Calculated properties

DFT (PBEsol) run on Σ19 [1-10] symmetric tilt boundary on (331) planes in face-centered cubic Al (remark: the same calculation in r2SCAN missed its lab check) finished: grain boundary energy = 0.537 J/m²
RPBE run on Σ17 (410)/[001] symmetric tilt GB in B1-TaC (remark: not checked against measurements) finished: grain boundary energy = 1.978 J/m²
r2SCAN meta-GGA run on the Σ3 (552)/(112)[1-10] asymmetric tilt grain boundary in bcc Ta (remark: this method missed its lab check; may depend on the cell's size) finished: grain boundary energy = 1.197 J/m², excess volume per area = 0.19 Å
DFT (PBEsol) run on Σ11 (110)/(-7 -7 12)[1-10] asymmetric tilt grain boundary in bcc Mo (remark: the same calculation in r2SCAN missed its lab check) finished: grain boundary energy = 2.077 J/m²